crystal & case & method & remark & contribution of the assigned motion to the band [%] \\
\hline
α-cristobalite SiO$_2$(101) surface with 4.9 single silanol groups per nm² & band of the Hf-Cl stretch of Cl bonded to Hf (the lower in wavenumber of 2 such; one mode per cell) at the reacting site after the step Si-O-H* + HfCl4 → Si-O-HfCl3* + HCl (earlier: SiCl4 binds at O-H and loses Cl as HCl, then H2O replaces the grafted group's Cl with OH, releasing HCl (three times)), 1.6 nm² cell & r²SCAN+rVV10 & the product may have lower forms; less sure, as it couples to atoms that were held & 76 \\